## BaYLiSe3 [Cmcm]
MACE-MPA-0 (machine-learned potential) results
Voigt–Reuss–Hill shear modulus: 19.30 GPa
Hill Young's modulus E$_{H}$: 50.10 GPa
Poisson's ratio from the Hill-averaged bulk and shear moduli: 0.298
polycrystalline longitudinal elastic wave velocity v$_{l}$: 3.736 km s⁻¹
aggregate shear-wave velocity V$_{S}$: 2.004 km s⁻¹
Debye temperature from elastic wave velocities: 221.9 K

## tetragonal Sr$_{5}$Bi$_{2}$OTe [P4/mmm, tetragonal], fixed Sr$_{5}$Bi$_{2}$OSe cell
r2SCAN meta-GGA results
Voigt–Reuss–Hill shear modulus: 26.90 GPa
Hill Young's modulus E$_{H}$: 67.50 GPa
single-crystal elastic constant C11: 89.80 GPa
single-crystal elastic constant C12: 24.67 GPa
single-crystal elastic constant C13: 22.88 GPa

## rhombohedral Cs$_{2}$K$_{2}$ZnBi$_{2}$ [R$\bar{3}$m, rhombohedral]
PET-OMat-S (machine-learned potential) results
Voigt–Reuss–Hill shear modulus: 4.96 GPa
Hill Young's modulus E$_{H}$: 12.61 GPa
single-crystal elastic constant C11: 16.84 GPa
single-crystal elastic constant C12: 6.10 GPa
single-crystal elastic constant C13: 3.36 GPa
single-crystal elastic constant C33: 24.34 GPa

## hexagonal SrO [P6$_{3}$/mmc, hexagonal]
rigid-ion Morse (force field) results
Voigt–Reuss–Hill shear modulus: 13.61 GPa
Hill Young's modulus E$_{H}$: 37.81 GPa
energy difference ΔE vs. the rock salt (B1) structure: 152.3 meV per atom
Poisson's ratio from the Hill-averaged bulk and shear moduli: 0.389
polycrystalline longitudinal elastic wave velocity v$_{l}$: 4.276 km s⁻¹
aggregate shear-wave velocity V$_{S}$: 1.822 km s⁻¹
measured: SrO (Fm-3m): shear modulus = 58.7 GPa (300 K, Hill average of single-crystal elastic constants), Young's modulus = 146.9 GPa (240 K, Hill average of single-crystal elastic constants), longitudinal speed of sound = 5.674 km/s (300 K, Hill average of single-crystal elastic constants); SrO (cubic, Fm-3m): Poisson's ratio = 0.21 (polycrystal, 293 K); SrO (rock salt, Fm-3m): transverse speed of sound = 3.435 km/s (single crystal, 298 K, Hill average from single-crystal constants, ultrasonic pulse)

## tetragonal Rh$_{5}$Fe [P4/mmm, tetragonal]
PET-OMat-S (machine-learned potential) results
remark: not the ground state
Voigt–Reuss–Hill shear modulus: 130.4 GPa
Hill Young's modulus E$_{H}$: 244.0 GPa
single-crystal elastic constant C11: 275.4 GPa
single-crystal elastic constant C12: -56.47 GPa
single-crystal elastic constant C13: 9.73 GPa
single-crystal elastic constant C33: 174.2 GPa

## tetragonal Ca$_{3}$Fe$_{2}$O$_{5}$F$_{2}$ [I4/mmm, tetragonal]
MACE-MPA-0 (machine-learned potential) results
Voigt–Reuss–Hill shear modulus: 20.80 GPa
Hill Young's modulus E$_{H}$: 58.94 GPa
single-crystal elastic constant C11: 169.3 GPa
single-crystal elastic constant C12: 117.1 GPa
single-crystal elastic constant C13: 84.04 GPa
single-crystal elastic constant C33: 158.3 GPa

## hexagonal Cs$_{2}$Zn$_{2}$BiP [P$\bar{6}$m2, hexagonal]
SevenNet-0 (machine-learned potential) results
Voigt–Reuss–Hill shear modulus: 5.80 GPa
Hill Young's modulus E$_{H}$: 15.93 GPa
single-crystal elastic constant C11: 42.33 GPa
single-crystal elastic constant C12: 36.28 GPa
single-crystal elastic constant C13: 7.34 GPa
single-crystal elastic constant C33: 24.06 GPa

## monoclinic Ga$_{2}$Al$_{2}$PSb$_{3}$ [C2, monoclinic], fixed Ga$_{2}$Al$_{2}$AsSb$_{3}$ cell
DFT (PBEsol) results
Voigt–Reuss–Hill shear modulus: 32.87 GPa
Hill Young's modulus E$_{H}$: 81.35 GPa
Poisson's ratio from the Hill-averaged bulk and shear moduli: 0.237
polycrystalline longitudinal elastic wave velocity v$_{l}$: 4.615 km s⁻¹
aggregate shear-wave velocity V$_{S}$: 2.709 km s⁻¹

## trigonal CaYLi$_{2}$Sn$_{2}$ [P$\bar{3}$m1, trigonal]
PET-MAD-S 1.6 (machine-learned potential) results
Voigt–Reuss–Hill shear modulus: 31.18 GPa
Hill Young's modulus E$_{H}$: 74.73 GPa
single-crystal elastic constant C11: 97.25 GPa
single-crystal elastic constant C12: 20.77 GPa
single-crystal elastic constant C13: 21.19 GPa
single-crystal elastic constant C33: 59.66 GPa

## Kr [Fm-3m]
PBEsol+D3(BJ) results
Voigt–Reuss–Hill shear modulus: 1.41 GPa
Hill Young's modulus E$_{H}$: 3.55 GPa
single-crystal elastic constant C11: 3.49 GPa
single-crystal elastic constant C12: 1.93 GPa
single-crystal elastic constant C44: 2.10 GPa

## orthorhombic In$_{5}$GaAs$_{3}$Sb$_{3}$ [Pmm2, orthorhombic]
PET-OMat-S (machine-learned potential) results
Voigt–Reuss–Hill shear modulus: 21.66 GPa
Hill Young's modulus E$_{H}$: 55.56 GPa
Poisson's ratio from the Hill-averaged bulk and shear moduli: 0.283
Vickers hardness (empirical model): 3.270 GPa
polycrystalline longitudinal elastic wave velocity v$_{l}$: 3.657 km s⁻¹
aggregate shear-wave velocity V$_{S}$: 2.013 km s⁻¹

## TiRhAgSn [F-43m]
PET-MAD-S 1.6 (machine-learned potential) results
remark: doubtful: the cell is unstable against strain in DFT
Voigt–Reuss–Hill shear modulus: 16.33 GPa
Hill Young's modulus E$_{H}$: 47.30 GPa
single-crystal elastic constant C11: 160.2 GPa
single-crystal elastic constant C12: 148.3 GPa
single-crystal elastic constant C44: 31.17 GPa
Poisson's ratio from the Hill-averaged bulk and shear moduli: 0.448

## RhRu6Pt [P-6m2], on the lattice of RhCo6Pt
PET-OMat-S (machine-learned potential) results
Voigt–Reuss–Hill shear modulus: 266.0 GPa
Hill Young's modulus E$_{H}$: 699.7 GPa
single-crystal elastic constant C11: 1012 GPa
single-crystal elastic constant C12: 446.3 GPa
single-crystal elastic constant C13: 409.9 GPa
single-crystal elastic constant C33: 1128 GPa

## WSi [P4/nmm]
MACE-MPA-0 (machine-learned potential) results
Voigt–Reuss–Hill shear modulus: 169.1 GPa
Hill Young's modulus E$_{H}$: 425.1 GPa
single-crystal elastic constant C11: 518.5 GPa
single-crystal elastic constant C12: 216.1 GPa
single-crystal elastic constant C13: 186.5 GPa
single-crystal elastic constant C33: 427.8 GPa

## tetragonal CsRbRuCl$_{4}$Br$_{2}$ [I$\bar{4}$m2, tetragonal]
PET-OMat-S (machine-learned potential) results
Voigt–Reuss–Hill shear modulus: 5.08 GPa
Hill Young's modulus E$_{H}$: 12.94 GPa
single-crystal elastic constant C11: 16.92 GPa
single-crystal elastic constant C12: 5.95 GPa
single-crystal elastic constant C13: 6.80 GPa
single-crystal elastic constant C33: 13.03 GPa

## orthorhombic Pd$_{3}$Cd$_{4}$ [Immm, orthorhombic]
MACE-MPA-0 (machine-learned potential) results
Voigt–Reuss–Hill shear modulus: 25.61 GPa
Hill Young's modulus E$_{H}$: 69.72 GPa
Poisson's ratio from the Hill-averaged bulk and shear moduli: 0.361
polycrystalline longitudinal elastic wave velocity v$_{l}$: 3.422 km s⁻¹
aggregate shear-wave velocity V$_{S}$: 1.595 km s⁻¹
Debye temperature from elastic wave velocities: 203.6 K